Computed values

compound & space group & system & functional & remark & result \\
\hline
BaZnAsH & #156 & - & LDA & doubtful: it includes the strain energy of another functional's geometry & ΔH$_f$ -0.77 eV/atom \\
Fe$_2$PtPd & #123 & +2.4% (001) biaxial strain, out-of-plane dimension fixed & PBEsol & without LO-TO splitting & highest optical phonon frequency at Γ 224 cm^-1 \\